r2SCAN-D4//ωB97X-D3(BJ) run on gas-phase dissociative ionization e⁻ + LaCp3 → LaCp2⁺ + Cp + 2 e⁻ (remark: not checked against measurements) finished: thermochemical threshold energy at 0 K = 8.68 eV
r2SCAN-D4//ωB97X-D3(BJ) run on electron-induced ion-pair dissociation of gaseous Si(SiH3)F2 into SiH3⁺ and SiF2⁻ (remark: not checked against measurements) finished: thermochemical threshold energy at 0 K = 9.22 eV
r2SCAN-D4//ωB97X-D3(BJ) run on gas-phase dissociative electron attachment e⁻ + Ta(NtBu)(NH2) → Ta(NH2) + NtBu⁻ (remark: not checked against measurements) finished: thermochemical threshold energy at 0 K = 5.47 eV
CCSD(T)//ωB97X-D3(BJ) run on gas-phase ion-pair formation e⁻ + AlHMeCl → AlMeCl⁺ + H⁻ + e⁻ (remark: not checked against measurements) finished: thermochemical threshold energy at 0 K = 9.82 eV
ωB97M-V//ωB97X-D3(BJ) run on gas-phase dissociative electron attachment e⁻ + TeMe(SMe) → TeMe + SMe⁻ (remark: not checked against measurements) finished: thermochemical threshold energy at 0 K = 0.29 eV
ωB97M-V//ωB97X-D3(BJ) run on I⁻ formation from gaseous BH2I by electron-induced ion-pair dissociation, leaving BH2⁺ (remark: not checked against measurements) finished: thermochemical threshold energy at 0 K = 8.90 eV
r2SCAN-D4//ωB97X-D3(BJ) run on gas-phase dissociative ionization e⁻ + GaMePh → GaPh⁺ + CH3 + 2 e⁻ (remark: not checked against measurements) finished: thermochemical threshold energy at 0 K = 8.90 eV
B2GP-PLYP-D3(BJ)//ωB97X-D3(BJ) run on reaction HfF4(PH3)(g) + e⁻ → HfF4(g) + PH3⁺(g) + 2e⁻ (remark: not checked against measurements) finished: thermochemical threshold energy at 0 K = 10.19 eV